- rhombohedral CdHgSeTe (space group R3m), Sb at the Se position, sublattice concentration 1/7: PBEsol substitutional energy 1.24 eV
- monoclinic intermetallic AgAl5 (space group C2/m), Cd at the Ag position, sublattice concentration 1/6: r²SCAN substitutional energy 0.61 eV
- orthorhombic MgAlB4 (magnesium aluminum boride) (space group Immm), Hg at the Al position, sublattice concentration 1/4: LAK (remark: doubtful: it includes the strain energy of another functional's geometry) substitutional energy 4.55 eV
- cubic intermetallic Ir2Zn11 (space group I-43m), Ru at the Ir position, sublattice concentration 1/4: PBE (remark: doubtful: it includes the strain energy of another functional's geometry) substitutional energy 0.58 eV